First-principles data

Crystal, Space group, Theory, net magnetic moment μ [Bohr magnetons per atom]
FeCo3Pt, #11, DFT (r2SCAN), 1.78
Cs3UF8, #186, r²SCAN+U, 0.08
CsTl2VCl6, #148, r²SCAN+U+rVV10, 0.20
HfTi2Te4, C2/m, r²SCAN+rVV10, 0.25
UNi2As2, #129, DFT (r2SCAN), 0.00
W3Mn3B4, #38, DFT (r2SCAN), 0.00
Y3RhSi2, #62, DFT (r2SCAN), 0.08
MgFe2CoC, #123, DFT (r2SCAN), 0.00
Tl2MnF8, #2, r²SCAN+U, 0.00
Co2PS3, #4, DFT (r2SCAN), 0.17
Li2CaEuF8, #82, DFT (r2SCAN), 0.42
RbNa2SnF8, #10, DFT (r2SCAN), 0.00
YFe4As2, #136, DFT (r2SCAN), 1.51
Ba2NiPdSb2, #187, r²SCAN+rVV10, 0.09
GdVO2(SeO3)2, #11, DFT (r2SCAN), 0.58
NbV6Mo3, #11, DFT (r2SCAN), 0.15